Relaxed structures from a DFT study of these cases:
- an O vacancy with added 2 H near the interface of amorphous HfO2 on amorphous SiO2
- an O vacancy near the interface of amorphous HfO2 on amorphous SiO2

They can include metastable forms and reference structures, such as a clean host or a free molecule. Learned potentials proposed many of the starting structures, and made any amorphous part.

A periodic cell (H2Hf40O149Si35, charge +4), relaxed in r2SCAN:
226
Lattice="11 0 0 0 11 0 0 0 24.3671" pbc="T T T"
Hf 8.056 7.35 0.038
O 6.988 3.459 0.122
Si 8.114 2.266 0.196
Hf 3.287 10.647 0.217
O 1.242 3.278 0.533
O 0.92 8.511 0.523
Hf 4.311 7.485 0.838
O 7.413 1.023 1.045
O 9.341 2.856 1.135
Hf 10.629 4.585 1.056
O 6.207 7.99 1.238
Hf 10.806 10.136 1.202
O 1.591 0.17 1.373
O 8.778 5.88 1.427
O 8.958 8.841 1.373
Hf 7.04 9.929 1.417
O 3.99 0.842 1.846
O 3.477 9.219 1.813
Hf 2.327 2.054 1.929
O 0.609 5.759 2.338
O 3.431 6.633 2.443
O 9.769 0.279 2.451
O 4.049 3.331 2.594
Hf 5.593 1.93 2.804
O 0.369 2.058 2.921
O 0.18 8.919 2.913
O 5.745 10.787 2.939
O 7.306 3.021 2.966
Hf 7.88 5.019 3.016
Hf 9.14 1.959 3.198
Hf 1.606 7.491 3.185
O 9.683 4.138 3.33
O 7.512 9.182 3.287
O 1.185 3.23 3.369
Hf 9.306 8.283 3.434
Hf 3.591 10.382 3.474
Hf 4.021 5.101 3.719
O 5.99 5.436 3.667
O 2.512 1.022 3.914
O 8.252 6.616 4.256
O 8.017 0.639 4.408
Hf 0.217 4.981 4.412
O 2.714 8.687 4.415
O 2.132 5.856 4.54
O 10.848 7.044 4.479
O 5.39 1.778 4.72
Hf 6.59 10.134 4.78
Hf 1.163 1.854 5.161
O 10.005 2.184 5.203
O 4.597 10.205 5.178
O 3.818 3.86 5.332
O 9.259 9.073 5.317
O 6.117 8.23 5.443
H 6.927 3.557 5.51
O 4.467 6.304 5.533
O 7.578 4.271 5.601
Hf 6.53 6.302 5.645
O 0.307 0.07 5.795
O 1.202 3.837 5.788
Hf 9.215 0.21 6.034
O 10.027 5.237 6.085
Hf 4.058 8.404 6.141
Hf 9.84 7.278 6.306
Hf 4.415 2.222 6.442
H 7.405 10.472 6.546
Hf 2.699 5.144 6.593
O 2.422 1.639 6.721
Hf 9.258 3.434 6.819
O 7.996 6.819 7.026
O 8.23 1.697 7.087
O 0.473 8.005 7.144
O 2.761 9.791 7.34
O 3.064 7.036 7.362
O 5.034 0.548 7.487
Hf 0.788 10.025 7.463
O 5.863 2.993 7.636
O 9.686 10.369 7.814
O 3.385 3.71 7.949
O 5.065 8.755 7.883
O 10.921 3.057 8.013
O 1.223 5.456 8.027
O 5.795 5.834 8.097
Hf 6.703 1.205 8.463
Hf 1.817 2.277 8.648
O 8.739 4.243 8.588
O 0.799 0.546 8.796
Hf 1.705 7.356 8.842
Hf 7.764 6.112 8.949
Hf 4.066 10.344 8.946
O 9.792 6.557 9.156
Hf 5.053 4.132 9.28
Hf 10.792 4.696 9.325
Hf 4.919 7.404 9.372
O 3.382 1.299 9.457
O 0.478 8.95 9.487
O 3.194 8.516 9.627
O 6.125 10.525 9.602
O 8.449 1.373 9.696
Hf 9.963 0.001 9.807
O 6.965 7.702 9.769
O 3.712 5.848 9.884
O 5.983 2.318 10.068
O 1.335 3.527 10.291
O 6.798 4.785 10.256
O 1.006 6.246 10.505
O 9.065 9.367 10.64
Hf 7.949 3.134 10.71
Hf 10.399 7.771 10.863
O 3.95 3.674 11.006
O 9.834 3.822 10.982
Hf 7.057 9.399 11.07
O 10.784 0.959 11.245
O 3.891 10.6 11.23
O 5.125 8.36 11.263
Hf 4.12 1.687 11.446
Hf 2.566 5.089 11.523
O 8.966 6.702 11.804
Hf 0.218 2.667 12.031
O 7.399 0.017 12.098
Si 4.188 9.33 12.202
O 2.323 1.92 12.35
O 7.799 2.564 12.531
O 0.356 7.983 12.522
O 5.409 1.581 12.878
O 1.108 4.38 12.996
O 3.526 5.96 12.967
O 7.288 8.243 12.956
O 2.96 8.708 13.025
Si 6.987 1.247 13.064
Si 8.417 7.065 13.271
O 5.287 9.774 13.344
Si 1.867 1.456 13.895
O 0.331 1.921 13.859
O 2.077 10.893 13.981
O 7.745 5.838 14.059
Si 0.082 7.686 14.091
O 9.725 4.198 14.194
O 9.472 7.809 14.25
Si 6.195 8.696 14.154
Si 4.357 6.066 14.357
O 5.394 7.334 14.382
Si 2.353 9.382 14.396
Si 0.3 4.646 14.457
O 7.406 0.925 14.572
O 5.089 4.63 14.552
O 0.497 6.228 14.602
O 2.83 2.239 14.891
O 0.975 8.736 14.911
Si 8.436 4.753 15.069
O 7.079 9.4 15.296
O 3.447 9.316 15.576
O 7.252 3.806 15.663
O 3.482 6.316 15.706
O 0.749 3.963 15.834
Si 7.672 10.881 15.758
Si 5.638 3.933 15.927
O 9.22 10.975 16.233
O 4.979 2.484 16.258
O 9.157 5.448 16.331
Si 3.428 2.044 16.39
O 3.102 0.544 16.862
O 0.323 1.502 16.851
O 6.821 0.302 17.049
Si 0.929 3.007 17.132
Si 3.372 9.977 17.059
O 5.122 4.876 17.16
Si 4.218 6.237 17.163
Si 10.027 0.711 17.445
O 2.532 2.965 17.378
O 5.301 7.419 17.404
O 4.747 9.897 17.826
Si 8.935 5.743 17.9
O 2.354 9.104 17.96
O 7.626 6.604 18.09
Si 6.178 10.422 18.218
O 9.174 1.846 18.263
O 3.1 6.494 18.307
O 10.206 6.575 18.426
O 0.181 3.54 18.472
Si 6.455 7.562 18.532
O 7.024 9.082 18.564
O 10.379 10.592 18.57
O 8.715 4.386 18.744
Si 2.587 7.883 19.007
Si 9.708 3.164 19.054
O 6.032 0.357 19.506
O 1.205 7.6 19.733
Si 10.662 7.229 19.813
O 5.926 7.107 20.007
Si 9.901 10.187 20.06
O 3.627 8.344 20.189
O 9.843 8.579 20.195
O 8.466 10.802 20.473
Si 7.063 0.555 20.7
O 9.718 2.939 20.682
O 7.247 2.134 20.909
O 10.447 6.138 21.021
Si 4.732 7.508 21.015
O 10.971 10.815 21.126
Si 8.447 2.876 21.672
O 3.994 6.209 21.655
O 6.341 10.971 22.028
O 7.889 4.319 22.16
O 5.408 8.441 22.206
O 1.08 7.421 22.528
Si 0.424 0.257 22.583
O 0.979 1.796 22.605
Si 10.699 6.513 22.561
O 2.618 4.022 22.693
O 5.224 4.145 22.695
Si 3.892 5.067 22.8
Si 6.11 9.696 22.931
O 1.734 10.215 22.99
O 8.71 2.035 23.073
O 9.487 7.398 23.136
Si 6.692 4.505 23.24
Si 1.964 2.762 23.458
Si 1.657 8.561 23.466
O 10.816 5.277 23.63
O 7.459 9.26 23.735
O 6.751 6.023 23.767
O 3.253 8.552 23.778
O 10.413 10.917 23.783
O 3.038 1.744 24.17
O 3.868 5.831 24.231
O 5.282 10.247 24.274

A periodic cell (H2Hf40O149Si35, charge +4), relaxed in r2SCAN:
226
Lattice="11 0 0 0 11 0 0 0 24.3671" pbc="T T T"
Si 8.06 2.372 0.212
O 7.12 3.732 0.232
Hf 3.276 10.741 0.313
O 0.858 8.63 0.515
O 1.187 3.283 0.559
Hf 4.345 7.586 0.898
O 7.12 1.228 0.963
O 9.365 2.805 1.13
Hf 10.686 4.686 1.051
O 6.257 8.066 1.158
Hf 10.817 10.224 1.223
O 8.797 5.864 1.264
O 9.078 8.722 1.33
O 1.543 0.27 1.412
Hf 7.28 10.073 1.372
O 3.408 9.271 1.945
O 3.991 0.845 1.95
O 9.174 0.143 2.119
Hf 2.294 2.193 2.08
O 0.557 6.019 2.291
O 4.29 3.297 2.404
O 3.433 6.718 2.51
Hf 5.704 1.911 2.723
Hf 7.857 4.928 2.776
O 5.867 10.725 2.938
O 0.181 9.059 3.01
Hf 9.318 1.904 3.123
O 7.463 2.924 3.072
O 1.966 3.948 3.144
O 7.543 8.987 3.143
O 0.343 1.9 3.153
O 9.769 4.182 3.196
Hf 1.678 7.638 3.257
Hf 9.368 8.166 3.355
Hf 3.814 4.95 3.53
O 5.964 5.285 3.524
Hf 3.719 10.47 3.558
O 2.598 1.077 4.003
O 8.222 6.48 4.072
Hf 0.354 4.976 4.251
O 8.101 0.455 4.511
O 10.801 7.053 4.499
O 2.794 8.8 4.531
Hf 6.785 9.926 4.625
O 5.374 1.797 4.676
O 2.106 6.066 4.661
Hf 1.112 1.822 5.125
O 9.956 2.11 5.288
H 6.957 3.42 5.311
O 3.873 3.932 5.316
O 9.063 9.018 5.332
O 4.812 10.175 5.262
Hf 6.536 6.16 5.387
O 6.194 8.135 5.435
O 4.497 6.307 5.498
O 1.24 3.783 5.652
O 7.479 4.154 5.678
O 0.362 0.014 5.854
O 10.053 5.131 6.021
Hf 9.35 0.165 6.06
Hf 4.151 8.306 6.119
Hf 9.839 7.149 6.317
Hf 4.41 2.329 6.369
Hf 2.709 5.187 6.536
H 5.035 10.864 6.542
O 2.489 1.652 6.704
Hf 9.193 3.398 6.771
O 7.954 6.621 6.925
O 8.17 1.531 7.101
O 0.488 7.937 7.133
O 5.121 0.473 7.345
O 3.151 7.012 7.424
O 2.79 9.823 7.372
Hf 0.824 9.924 7.531
O 5.803 2.93 7.733
O 9.672 10.287 7.83
O 3.376 3.752 7.936
O 5.082 8.774 7.902
O 10.929 3.011 7.963
O 1.218 5.431 7.982
O 5.713 5.792 8.218
Hf 6.709 1.246 8.578
Hf 1.841 2.25 8.591
O 8.722 4.176 8.585
O 0.805 0.514 8.818
Hf 7.725 6.061 8.889
Hf 1.736 7.264 8.871
Hf 4.026 10.288 8.998
O 9.766 6.518 9.079
Hf 5.005 4.131 9.316
Hf 10.787 4.638 9.274
O 3.47 1.297 9.402
Hf 4.914 7.383 9.366
O 0.508 8.876 9.476
O 6.121 10.543 9.587
O 8.447 1.403 9.719
O 6.973 7.692 9.72
O 3.184 8.52 9.651
Hf 9.954 0.015 9.814
O 3.619 5.886 9.931
O 5.988 2.337 10.169
O 1.338 3.481 10.254
O 6.799 4.785 10.283
O 0.95 6.179 10.49
O 9.076 9.358 10.619
Hf 7.955 3.178 10.766
Hf 10.371 7.714 10.822
O 3.929 3.684 11.049
O 9.858 3.814 10.982
Hf 7.071 9.368 11.057
O 3.889 10.601 11.238
O 10.759 0.915 11.284
O 5.136 8.371 11.25
Hf 4.144 1.687 11.452
Hf 2.543 5.089 11.57
O 8.918 6.686 11.768
Hf 0.247 2.644 12.006
O 7.373 10.996 12.084
Si 4.193 9.324 12.209
O 2.329 1.906 12.339
O 0.341 7.903 12.478
O 7.802 2.544 12.562
O 5.405 1.561 12.901
O 7.271 8.234 12.949
O 1.09 4.365 13.002
O 3.507 5.952 13.018
O 2.942 8.7 12.992
Si 6.987 1.222 13.075
Si 8.391 7.039 13.248
O 5.272 9.76 13.366
Si 1.873 1.451 13.892
O 0.343 1.933 13.851
O 7.729 5.812 14.04
O 2.061 10.886 13.957
Si 0.068 7.647 14.057
O 9.713 4.19 14.226
O 9.46 7.776 14.212
Si 6.196 8.69 14.17
Si 4.356 6.06 14.403
O 5.397 7.328 14.407
Si 2.324 9.37 14.363
Si 0.289 4.622 14.475
O 7.419 0.89 14.576
O 5.09 4.624 14.586
O 0.497 6.207 14.606
O 2.848 2.222 14.884
O 0.94 8.728 14.855
Si 8.427 4.763 15.088
O 7.102 9.387 15.3
O 3.41 9.29 15.54
O 7.258 3.805 15.691
O 3.501 6.311 15.763
Si 7.729 10.858 15.764
O 0.75 3.952 15.854
Si 5.643 3.916 15.955
O 9.291 10.962 16.197
O 4.999 2.454 16.257
O 9.133 5.504 16.331
Si 3.444 2.023 16.386
O 3.107 0.525 16.854
O 0.361 1.487 16.857
Si 3.409 9.96 17.02
O 6.953 0.288 17.096
Si 0.954 2.993 17.151
O 5.122 4.839 17.199
Si 4.227 6.206 17.226
Si 10.054 0.704 17.44
O 2.561 2.958 17.371
O 5.312 7.375 17.5
O 4.851 9.887 17.641
Si 8.963 5.761 17.916
O 2.446 9.098 17.977
O 9.2 1.851 18.24
O 7.646 6.59 18.175
Si 6.222 10.401 18.209
O 3.1 6.467 18.36
O 10.238 6.603 18.42
O 0.223 3.51 18.504
Si 6.472 7.539 18.619
O 7.032 9.06 18.62
O 10.377 10.598 18.585
O 8.768 4.386 18.73
Si 2.632 7.883 19.041
Si 9.734 3.151 19.061
O 5.989 0.322 19.495
O 1.223 7.675 19.733
Si 10.688 7.268 19.808
O 5.965 7.101 20.105
Si 9.889 10.213 20.081
O 3.674 8.335 20.221
O 9.846 8.603 20.203
O 8.439 10.819 20.47
Si 7.024 0.565 20.686
O 9.69 2.926 20.689
O 7.211 2.151 20.845
O 10.513 6.169 21.009
Si 4.766 7.526 21.098
O 10.949 10.859 21.146
Si 8.387 2.892 21.645
O 4.026 6.239 21.759
O 6.3 0.027 22.028
O 7.849 4.346 22.114
O 5.419 8.497 22.268
Si 10.739 6.584 22.546
O 1.109 7.509 22.537
Si 0.446 0.312 22.591
O 1.021 1.843 22.607
O 2.635 4.079 22.804
O 5.234 4.152 22.811
Si 3.917 5.105 22.915
Si 6.09 9.781 22.98
O 1.756 10.285 22.996
O 8.58 2.08 23.076
O 9.495 7.458 23.059
Si 6.713 4.614 23.237
Si 1.975 2.788 23.521
Si 1.657 8.651 23.49
O 10.88 5.361 23.621
O 6.744 6.159 23.621
O 7.508 9.41 23.736
O 10.433 10.992 23.798
O 3.236 8.621 23.875
O 3.053 1.794 24.247
O 3.925 5.894 24.336
Hf 8.067 7.421 24.338
O 5.259 10.308 24.309

A periodic cell (H2Hf40O149Si35, charge +2), relaxed in r2SCAN:
226
Lattice="11 0 0 0 11 0 0 0 24.3671" pbc="T T T"
Hf 8.065 7.454 0.004
Si 8.055 2.405 0.203
O 7.114 3.755 0.157
Hf 3.292 10.76 0.324
O 1.202 3.298 0.548
O 0.884 8.64 0.488
Hf 4.364 7.602 0.936
O 7.112 1.278 0.972
O 9.363 2.852 1.095
Hf 10.677 4.68 1.062
O 6.276 8.06 1.199
Hf 10.833 10.239 1.191
O 8.772 5.898 1.299
O 9.093 8.747 1.333
O 1.546 0.299 1.371
Hf 7.331 10.129 1.465
O 3.433 9.295 1.937
O 9.203 0.195 1.978
O 3.994 0.868 1.95
Hf 2.308 2.207 2.096
O 0.598 6.007 2.252
O 4.313 3.312 2.434
O 3.443 6.729 2.521
Hf 5.737 1.923 2.751
Hf 7.877 4.99 2.856
O 7.461 2.995 3.038
O 0.21 9.091 2.968
O 5.871 10.786 2.966
O 0.355 1.907 3.121
Hf 9.306 1.918 3.115
O 1.989 3.957 3.145
O 9.792 4.213 3.173
O 7.616 9.113 3.221
Hf 1.665 7.653 3.26
Hf 9.38 8.206 3.353
Hf 3.829 4.966 3.559
O 5.97 5.345 3.567
Hf 3.759 10.485 3.562
O 2.609 1.083 4.005
O 8.254 6.528 4.146
Hf 0.384 4.986 4.238
O 8.187 0.577 4.292
O 10.866 7.066 4.434
O 2.795 8.81 4.517
O 5.397 1.798 4.709
O 2.13 6.064 4.673
Hf 6.781 10.007 4.8
Hf 1.059 1.8 5.098
O 9.944 2.209 5.241
O 3.862 3.931 5.328
O 9.175 8.969 5.289
O 4.776 10.197 5.309
H 6.967 3.453 5.413
Hf 6.521 6.191 5.451
O 4.485 6.305 5.54
O 6.171 8.151 5.45
O 0.264 0.016 5.725
O 1.232 3.781 5.654
O 7.523 4.208 5.664
O 10.09 5.202 5.962
Hf 9.101 0.257 6.085
Hf 4.124 8.311 6.132
Hf 9.806 7.22 6.233
Hf 4.359 2.299 6.353
Hf 2.69 5.176 6.558
H 4.951 10.852 6.633
O 2.421 1.621 6.698
Hf 9.286 3.482 6.731
O 7.979 6.642 6.956
O 8.223 1.742 7.126
O 0.425 7.977 7.131
O 4.902 0.461 7.431
O 3.126 7 7.447
O 2.716 9.723 7.404
Hf 0.742 10.004 7.36
O 5.795 2.857 7.674
O 9.68 10.315 7.812
O 3.36 3.714 7.935
O 5.032 8.745 7.922
O 10.966 3.056 7.977
O 1.192 5.471 7.991
O 5.73 5.751 8.183
Hf 6.731 1.105 8.397
Hf 1.819 2.228 8.582
O 8.774 4.196 8.58
O 0.805 0.492 8.751
Hf 1.647 7.358 8.808
Hf 7.73 6.021 8.892
Hf 3.954 10.25 9.026
O 9.752 6.503 9.195
Hf 5.034 4.053 9.298
Hf 10.797 4.655 9.307
O 3.391 1.252 9.448
Hf 4.89 7.333 9.359
O 0.413 8.93 9.518
O 6.052 10.481 9.603
O 8.418 1.24 9.673
O 3.143 8.45 9.693
O 6.937 7.616 9.765
Hf 9.998 10.873 9.778
O 3.716 5.788 9.954
O 5.963 2.234 10.1
O 6.821 4.676 10.237
O 1.354 3.499 10.276
O 0.997 6.221 10.488
O 9.031 9.29 10.649
Hf 7.963 3.029 10.658
Hf 10.364 7.696 10.869
O 3.945 3.623 11.048
O 9.845 3.745 10.965
Hf 7.024 9.348 11.017
O 10.771 0.902 11.212
O 5.106 8.323 11.275
O 3.836 10.552 11.266
Hf 4.169 1.642 11.42
Hf 2.561 5.056 11.52
O 8.958 6.641 11.864
Hf 0.253 2.606 11.967
O 7.346 10.928 12.117
Si 4.163 9.278 12.221
O 2.343 1.867 12.333
O 7.812 2.483 12.494
O 0.335 7.941 12.531
O 5.406 1.539 12.906
O 1.065 4.346 12.985
O 3.494 5.909 13.017
O 7.26 8.21 12.965
O 2.93 8.654 13.04
Si 6.984 1.193 13.053
Si 8.392 7.045 13.305
O 5.234 9.736 13.382
O 0.34 1.901 13.827
Si 1.871 1.421 13.869
O 2.042 10.854 13.993
O 7.719 5.838 14.126
Si 0.057 7.648 14.094
O 9.687 4.171 14.242
Si 6.176 8.672 14.159
O 9.451 7.799 14.277
Si 0.271 4.603 14.441
Si 4.34 6.039 14.391
O 5.374 7.311 14.411
Si 2.323 9.343 14.4
O 7.422 0.9 14.57
O 5.087 4.611 14.597
O 0.462 6.187 14.607
O 2.836 2.189 14.882
O 0.954 8.69 14.926
Si 8.424 4.752 15.119
O 7.067 9.383 15.3
O 3.42 9.286 15.578
O 7.252 3.792 15.72
O 0.745 3.934 15.824
O 3.492 6.292 15.763
Si 7.691 10.855 15.751
Si 5.637 3.909 15.964
O 9.247 10.946 16.215
O 4.984 2.452 16.269
Si 3.431 2.013 16.38
O 9.145 5.461 16.375
O 0.338 1.477 16.834
O 3.115 0.522 16.883
O 6.885 0.289 17.069
Si 0.937 2.983 17.119
Si 3.398 9.955 17.053
O 5.119 4.834 17.21
Si 4.238 6.21 17.214
Si 10.038 0.694 17.43
O 2.541 2.948 17.36
O 5.34 7.373 17.459
O 4.811 9.867 17.743
Si 8.963 5.74 17.949
O 2.408 9.1 17.993
O 9.191 1.839 18.241
O 7.646 6.571 18.202
Si 6.216 10.396 18.215
O 3.133 6.488 18.366
O 10.233 6.588 18.45
O 0.21 3.502 18.476
Si 6.476 7.544 18.602
O 7.057 9.058 18.577
O 10.391 10.592 18.567
O 8.762 4.37 18.772
Si 9.737 3.133 19.067
Si 2.635 7.889 19.055
O 6.031 0.306 19.514
O 1.236 7.627 19.744
Si 10.693 7.258 19.833
O 5.944 7.136 20.085
Si 9.933 10.223 20.078
O 3.666 8.372 20.228
O 9.881 8.615 20.204
O 8.484 10.822 20.476
Si 7.07 0.567 20.698
O 9.731 2.901 20.691
O 7.254 2.156 20.811
O 10.493 6.18 21.04
Si 4.77 7.574 21.108
O 0.022 10.882 21.099
Si 8.416 2.893 21.642
O 4.02 6.295 21.768
O 6.357 0.057 22.049
O 7.882 4.359 22.062
O 5.451 8.553 22.242
O 1.122 7.512 22.529
Si 0.509 0.317 22.562
O 1.075 1.853 22.587
Si 10.733 6.611 22.578
O 5.262 4.205 22.729
O 2.662 4.108 22.808
Si 3.942 5.14 22.914
Si 6.117 9.815 23.009
O 1.812 10.283 22.959
O 8.581 2.081 23.065
O 9.508 7.507 23.086
Si 6.742 4.65 23.181
Si 2.007 2.808 23.526
O 6.79 6.199 23.547
Si 1.696 8.653 23.477
O 10.858 5.373 23.626
O 10.475 10.978 23.733
O 7.511 9.436 23.782
O 3.269 8.607 23.87
O 3.091 1.819 24.236
O 3.986 5.904 24.342
O 5.252 10.34 24.298

A periodic cell (H2Hf40O149Si35, charge +1, net moment 1 μB), relaxed in r2SCAN:
226
Lattice="11 0 0 0 11 0 0 0 24.3671" pbc="T T T"
Hf 8.088 7.392 0.052
Si 7.992 2.358 0.203
O 7.069 3.723 0.151
Hf 3.329 10.738 0.203
O 1.267 3.222 0.544
O 0.825 8.722 0.571
O 7.009 1.248 0.923
Hf 4.364 7.583 0.861
O 9.31 2.771 1.103
Hf 10.68 4.564 1.087
O 6.281 7.996 1.201
O 1.659 0.258 1.273
O 8.811 5.784 1.27
O 9.039 8.676 1.398
Hf 10.832 10.392 1.403
Hf 7.248 10.046 1.451
O 3.992 0.86 1.867
O 3.46 9.244 1.851
O 8.984 0.101 2.002
Hf 2.258 2.085 2.077
O 0.659 5.837 2.243
O 3.49 6.673 2.437
O 4.131 3.337 2.51
Hf 5.631 1.923 2.696
Hf 7.914 4.929 2.843
O 0.118 1.292 2.943
O 5.832 10.76 2.912
O 7.362 2.971 2.998
O 0.195 9.081 3.004
Hf 9.204 1.834 3.131
O 9.747 4.109 3.218
Hf 1.647 7.554 3.174
O 7.521 9.064 3.278
O 1.453 3.392 3.394
Hf 9.352 8.235 3.412
Hf 3.695 10.402 3.485
O 6.037 5.346 3.601
Hf 4.028 5.062 3.673
O 2.54 0.967 3.926
O 8.274 6.498 4.144
Hf 0.364 4.945 4.326
O 8.119 0.522 4.391
O 10.884 7.034 4.386
O 2.765 8.697 4.436
O 2.221 5.915 4.505
O 5.326 1.687 4.631
Hf 6.666 10.059 4.759
Hf 1.07 1.877 4.977
O 9.94 2.181 5.204
O 4.682 10.145 5.192
O 3.814 3.862 5.319
O 9.245 9.002 5.33
Hf 6.623 6.249 5.505
O 4.561 6.309 5.468
O 6.2 8.202 5.491
O 0.278 0.063 5.775
O 1.17 3.742 5.835
O 9.968 5.155 5.948
O 7.434 4.279 6.003
Hf 9.215 0.202 6.063
Hf 4.136 8.331 6.107
Hf 9.931 7.197 6.24
Hf 4.366 2.172 6.316
H 6.741 3.726 6.454
Hf 2.595 5.162 6.512
O 2.395 1.599 6.636
H 7.388 10.473 6.571
Hf 9.284 3.447 6.771
O 8.058 6.789 6.989
O 8.225 1.683 7.1
O 0.48 8.016 7.161
O 3.063 7.016 7.339
O 2.77 9.766 7.347
Hf 0.802 10.038 7.406
O 5.003 0.537 7.482
O 5.82 2.964 7.569
O 9.699 10.324 7.825
O 5.07 8.725 7.896
O 3.337 3.702 7.957
O 10.905 3.035 8.075
O 1.166 5.467 8.056
O 5.748 5.817 8.155
Hf 6.69 1.168 8.406
Hf 1.819 2.286 8.514
O 8.759 4.212 8.622
O 0.805 0.524 8.774
Hf 1.712 7.355 8.826
Hf 7.753 6.063 8.872
Hf 4.04 10.328 8.907
Hf 5.01 4.116 9.223
Hf 10.787 4.679 9.347
O 9.749 6.52 9.261
O 3.34 1.28 9.443
Hf 4.927 7.386 9.38
O 0.475 8.925 9.524
O 3.203 8.502 9.644
O 6.138 10.489 9.579
O 8.439 1.311 9.694
O 6.975 7.642 9.789
Hf 9.993 10.96 9.781
O 3.68 5.85 9.899
O 5.955 2.283 10.014
O 6.792 4.73 10.226
O 1.353 3.52 10.306
O 1.014 6.251 10.533
O 9.071 9.344 10.647
Hf 7.953 3.102 10.651
Hf 10.403 7.743 10.874
O 3.961 3.675 11.007
O 9.833 3.776 11.018
Hf 7.068 9.376 11.017
O 3.901 10.594 11.226
O 10.787 0.902 11.263
O 5.142 8.35 11.296
Hf 4.133 1.684 11.379
Hf 2.557 5.078 11.496
O 8.994 6.699 11.905
Hf 0.252 2.63 11.964
O 7.355 10.96 12.127
Si 4.192 9.334 12.199
O 2.351 1.893 12.346
O 7.772 2.53 12.485
O 0.352 7.987 12.556
O 5.386 1.566 12.862
Si 6.962 1.23 13.04
O 1.077 4.364 12.998
O 3.5 5.942 12.994
O 7.282 8.258 12.992
O 2.945 8.72 13.012
Si 8.418 7.099 13.337
O 5.237 9.78 13.392
O 0.343 1.944 13.841
Si 1.868 1.456 13.876
O 2.02 10.889 14.017
Si 0.074 7.672 14.11
O 9.682 4.189 14.245
O 7.738 5.892 14.161
Si 6.174 8.71 14.16
O 9.473 7.848 14.319
Si 0.271 4.614 14.443
Si 4.339 6.072 14.366
O 5.373 7.343 14.4
Si 2.337 9.375 14.384
O 7.387 0.938 14.57
O 5.087 4.643 14.588
O 0.454 6.2 14.616
O 2.831 2.223 14.894
O 0.995 8.693 14.943
Si 8.431 4.779 15.128
O 7.046 9.419 15.32
O 3.434 9.323 15.565
O 7.245 3.832 15.727
O 3.482 6.321 15.735
O 0.729 3.947 15.837
Si 7.656 10.898 15.757
Si 5.628 3.944 15.957
O 9.209 10.976 16.244
O 4.971 2.49 16.276
Si 3.42 2.045 16.39
O 9.174 5.451 16.393
O 3.111 0.55 16.889
O 0.314 1.487 16.867
Si 3.381 9.98 17.043
O 6.84 0.33 17.073
Si 0.912 2.998 17.133
O 5.097 4.866 17.201
Si 4.218 6.243 17.189
O 2.518 2.963 17.378
O 5.328 7.397 17.431
Si 10.007 0.711 17.462
O 4.783 9.874 17.748
Si 8.966 5.76 17.957
O 2.378 9.127 17.976
O 7.654 6.616 18.148
O 9.154 1.866 18.25
Si 6.183 10.421 18.214
O 3.104 6.521 18.332
O 0.178 3.521 18.487
O 10.237 6.593 18.48
Si 6.469 7.566 18.568
O 7.035 9.086 18.561
O 10.358 10.619 18.614
O 8.735 4.402 18.795
Si 2.617 7.918 19.039
Si 9.703 3.155 19.08
O 5.972 0.32 19.517
O 1.233 7.662 19.765
Si 10.697 7.257 19.869
O 5.944 7.13 20.043
Si 9.877 10.215 20.113
O 3.676 8.383 20.191
O 9.859 8.603 20.226
O 8.406 10.788 20.456
Si 7.012 0.554 20.707
O 9.688 2.9 20.697
O 7.21 2.14 20.831
O 10.533 6.153 21.055
Si 4.757 7.546 21.064
O 10.886 10.88 21.199
Si 8.377 2.881 21.654
O 3.995 6.249 21.667
O 6.311 0.004 22.049
O 7.853 4.35 22.069
O 5.435 8.488 22.227
Si 0.422 0.318 22.648
O 0.998 1.85 22.591
Si 10.734 6.53 22.617
O 1.085 7.477 22.623
O 2.632 4.078 22.741
O 5.238 4.195 22.698
Si 3.906 5.12 22.844
Si 6.145 9.73 22.99
O 1.726 10.269 22.958
O 8.543 2.057 23.064
O 9.487 7.405 23.095
Si 6.708 4.638 23.189
Si 2.023 2.763 23.472
Si 1.607 8.666 23.547
O 10.867 5.273 23.641
O 6.754 6.176 23.585
O 7.538 9.351 23.741
O 3.21 8.614 23.825
O 10.454 0.034 23.886
O 3.153 1.744 24.037
O 3.924 5.909 24.247
O 5.298 10.219 24.308
